Computed values

* Mo (110), bare, MoCl5 adsorbed on a full inhibitor layer of butyl(dimethylamino)dimethylsilane (bound by SiMe2(nBu)(NMe2) → SiC8H20N* + ½ H2; 2.0 per nm²), 1.54 nm² cell: transition-state theory on r²SCAN+rVV10 (remark: not checked against measurements; the adsorbed precursor is ionized, so this holds only at about one per cell; with estimated vibrations) Arrhenius activation energy of molecular desorption (400 °C) 2.43 eV, log10 of the prefactor of molecular desorption in s⁻¹ (400 °C) 16.8, log10 of the rate constant of molecular desorption in s⁻¹ (250 °C) -6.6, log10 of the rate constant of molecular desorption in s⁻¹ (400 °C) -1.4, log10 of the rate constant of molecular desorption in s⁻¹ (550 °C) 1.9
* water-induced Si–Si bond scission in the Si(SiH3)2(OH)-SiH3 cluster model of silicon in aqueous solution, 2 further explicit waters, in pure water, direct path with no adduct: r²SCAN-D4/SMD//B3LYP-D4 (remark: this method missed its lab check) Gibbs energy barrier at 25 °C (largest rise from the reactants or any minimum reached first) 111.7 kJ/mol, log10 of the Eyring rate per bond in s⁻¹ (25 °C, in pure water) -6.8
* CH3OH* dissociation to CH3O* + H* on the (110) face of the γ phase of TiAl, Al-terminated: rev-vdW-DF2 (remark: not checked against measurements) reaction energy (each species adsorbed separately) -1.24 eV
* B1 magnesium oxide, magnesium vacancy adjacent to lithium on the magnesium site (V(Mg)–Li(Mg)), in its lowest form at each charge: hybrid DFT (HSE06) (remark: the supercell may bias an open shell's anisotropy; a charge isn't stable at this strain; not checked against measurements) transition level above the valence band top at +2% biaxial strain in the (001) plane in the most favourable orientation (0/-1) 1.350 eV
* amorphous In-Ga-Zn oxide (In:Ga:Zn = 1:3:6), O atom (neighbours Zn at 1.94 Å (which has 4 O), Zn at 1.97 Å (5 O), Zn at 2.02 Å (4 O), In at 2.13 Å (4 O); 3.2 Å from the defect) at an O vacancy (charge +1; the missing O was bonded to 1 In, 1 Ga and 1 Zn; nearest metals In at 2.1 Å, Ga at 2.2 Å, Zn at 2.4 Å, Zn at 3.2 Å and Ga at 3.2 Å): DFT (r2SCAN) (remark: a learned potential made the glass; it may ionize in a larger cell; this form is never the stable one in HSE06) net s spin on the atom (in its PAW sphere) 0.005 electrons, net p spin on the atom (in its PAW sphere) 0.034 electrons
* reaction Ru(EtCp)(dmpd)(g) + 28 H2O(g) → Ru(s) + 14 CO2(g) + 38 H2(g), dmpd: 2,4-dimethylpentadienyl: optB88-vdW//rev-vdW-DF2 (remark: this method missed its lab check, putting depositions too far uphill) electronic reaction energy 12.12 eV, reaction free energy with each gas at 1 bar (200 °C) -6.42 eV, reaction free energy with each gas at 1 bar (300 °C) -8.88 eV, reaction free energy with each gas at 1 bar (400 °C) -11.44 eV
* magnesium nickel phosphide (Mg2Ni3P) (space group R-3m, no. 166), r2SCAN structure: r²SCAN + Boltzmann transport with a constant mean free path (remark: this method missed its lab check; so anisotropic that a polycrystal's value can lie far from the mean) ordinary weak-field Hall coefficient at 295 K (negative if electron-like) (field along a) -2.65 ×10⁻¹⁰ m³/C, ordinary weak-field Hall coefficient at 295 K (negative if electron-like) (field along c) -5.10 ×10⁻¹⁰ m³/C, ordinary weak-field Hall coefficient at 295 K (negative if electron-like) (averaged over directions) -3.47 ×10⁻¹⁰ m³/C
* alpha-alumina, interstitial nitrogen atom (N(i)), charge -3, no free-carrier scattering, 1e20 defects/cm³: r²SCAN + T-matrix and Boltzmann transport (remark: this method missed its lab check on dopants that give free carriers; the defect's scattering is probably a little low) mean phonon-defect scattering rate (2 THz) 1.0 ns⁻¹, mean phonon-defect scattering rate (3 THz) 6.4 ns⁻¹, mean phonon-defect scattering rate (4 THz) 36 ns⁻¹, mean phonon-defect scattering rate (6 THz) 300 ns⁻¹, mean phonon-defect scattering rate (8 THz) 230 ns⁻¹, mean phonon-defect scattering rate (12 THz) 270 ns⁻¹
* amorphous SiO2, reaction Si-O + HBr → Si-Br + H-O of one molecule with one Si-O bond, lowest found in a search over such bonds: r²SCAN on r²SCAN+rVV10 geometries (remark: barely checked against measurements; a learned potential made the glass; probably about 0.2 eV too low, to judge by coupled cluster on molecules) transition-state energy (relative to the free gas and the empty glass) 0.88 eV
* 2×1-reconstructed Si0.5Ge0.5(100) surface, one H per dimer atom, etch step (*Ge)Ge(OH)3 + H2O(g) → *GeH + Ge(OH)4(g) (H2O breaking the last Ge-Ge back bond; once the site has reacted with 2 H2O), 1.22 nm² cell: transition-state theory on ωB97M-V//r²SCAN+rVV10 (remark: r2SCAN+rVV10 missed its lab check on barriers; one random arrangement of the alloy) log10 of the rate of crossing the barrier in s⁻¹ (from the gas at 1 Torr, per free site, 25 °C) -23.4, log10 of the rate of crossing the barrier in s⁻¹ (from the gas at 1 Torr, per free site, 250 °C) -12.7, log10 of the rate of crossing the barrier in s⁻¹ (from the gas at 1 Torr, per free site, 600 °C) -6.9, log10 of the rate constant of crossing the barrier in s⁻¹ (from the adsorbed state, 25 °C) -19.6, log10 of the rate constant of crossing the barrier in s⁻¹ (from the adsorbed state, 250 °C) -6.2, log10 of the rate constant of crossing the barrier in s⁻¹ (from the adsorbed state, 600 °C) 0.8
* a-In–Ga–Zn–O with cation ratio In:Ga:Zn = 3:1:1, O atom (bonded to 4 In at 2.20 to 2.51 Å), defect-free, quenched sample 2: DFT (r2SCAN) (remark: such values missed their lab check; a learned potential made the glass) quadrupole coupling C_Q of ¹⁷O 1.31 MHz, field-gradient asymmetry η 0.46
* β-silicon nitride (space group P63/m, no. 176), manganese on the silicon site (Mn(Si)), charge -1, spin 2, about Cs symmetry, nucleus: Si with 4 N at 1.69 to 1.74 Å, 3.04 Å from the atom with the most spin: hybrid DFT (HSE06) (remark: the isotropic part lacks core polarization) isotropic ²⁹Si hyperfine coupling a -5.58 MHz, axial ²⁹Si hyperfine coupling b (A∥ = a + 2b) -0.67 MHz
* β-gallium oxide, chromium on the gallium site (Cr(Ga)), charge +2, spin 1/2, on the Ga site with 4 O at a mean 1.84 Å, about Cs symmetry, nucleus: Cr with 4 O at 1.67 to 1.71 Å, part of the defect and with the most spin: DD-PBE0 on HSE06 geometries (remark: transition-metal guests' couplings missed their lab check; the orbital term is left out, and may be large) isotropic ⁵³Cr hyperfine coupling a 16.2 MHz, axial ⁵³Cr hyperfine coupling b (A∥ = a + 2b) -23.3 MHz
* reaction PtI2(g) + e⁻ → PtI⁺(g) + I⁻(g) + e⁻: CCSD(T)//ωB97X-D3(BJ) (remark: not checked against measurements) thermochemical threshold energy at 0 K 8.39 eV
* gas-phase dissociative electron attachment e⁻ + AlCl3(PMe3) → AlCl2(PMe3)⁻ + Cl: r²SCAN-D4//ωB97X-D3(BJ) (remark: not checked against measurements) thermochemical threshold energy at 0 K 4.10 eV
* the reaction Sc(Me-amd)Cp2* → ScCp2* + Me-amd* on Al/Sc-terminated Al3Sc(111), Me-amd: N,N'-dimethylacetamidinate: harmonic transition-state theory on RPBE//rev-vdW-DF2 (remark: only an estimate, as no saddle converged) log10 of the backward rate constant in s⁻¹ (300 °C, per site at unit coverages) 8.9, log10 of the reaction probability per collision from the gas (300 °C) -18.3